Computed values

[PET-OMat-S (machine-learned potential)] monoclinic LiCuAl2Se2S2 (C2, No. 5), superlattice period 1 + 1: heat of formation = -1.0 eV/atom
[PBEsol] tetragonal LaYAl2O6 (P4/mmm, No. 123), superlattice period 1 + 1: heat of formation = -3.4 eV/atom